* reaction TiI4* → TiI3* + I* on Al-terminated γ-TiAl(110) precovered with 8.8 CH3 per nm², cell cross-section 1.37 nm^2: harmonic transition-state theory on optB88-vdW//rev-vdW-DF2 (remark: the same calculation in rev-vdW-DF2 missed its lab check on clean surfaces' barriers; the layer has a lower arrangement that the search missed; the surface itself rearranges; counts from the reactant's rearranged layer; the search may have missed a lower arrangement of the layer; may include a further rebuilding of the surface; the layer is metastable; any barrier to entering the layer is left out; may be too fast, as any rise to the separated fragments isn't counted; DFT didn't follow the whole path) log10(reaction probability per collision from the gas) at 300 °C, site blocking by the layer ignored -1.9
* amorphous Si3N4 with 4.3 NH2 and 4.3 NH per nm², etch step (*N)SiF3 + HF(g) + NH3(g) → *NH + NH3(g) + SiF4(g) (HF breaking the last Si-N back bond, with NH3 as the proton's relay; once the site has reacted with 2 HF), at the Si that starts bonded to F at 1.58, F at 1.58, F at 1.58 and N at 1.67 Å, whose 1.67 Å bond breaks, 1.16 nm² cell: r2SCAN+rVV10 (remark: not checked against measurements; its edge-sharing tetrahedra may be unusually reactive; one patch of a glass that a learned potential made; one site of one small amorphous model; the surface is metastable, as it has a lower form) E(separated products) − E(separated reactants) -0.14 eV, relative energy of the adsorbed product state (separated reactants = 0) -0.93 eV, ΔE_des for removal of both gas-phase products 0.79 eV
* oxygen-deficient ZrO₂ in the antipolar Pbca phase, with 3.12% of oxygen sites empty and no charge compensation, epitaxially matched to polar-phase (001) at 0% in-plane biaxial strain, oriented to minimize its own energy, Zr₃₂O₆₂ cell: LDA (remark: not checked against measurements) energy above the polar Pca2_1 film -15.8 meV per formula unit
* a free-standing (011) film of 8 cation layers cut from non-polar orthorhombic (Pbcn) HfO2, indexed on a 4.9 × 5.7 × 5.2 Å cell, with 2 H2O taken up on each face per 38 Å² cell: r2SCAN+rVV10 (remark: not checked against measurements; sensitive to the arrangement of H) average bond length of OH bonded to 2 cations on the surface with the lower vacuum level 2.11 Å, atoms-in-molecules (AIM) charge averaged over OH species bonded to 2 cations on the face with the lower-lying vacuum level -0.68 e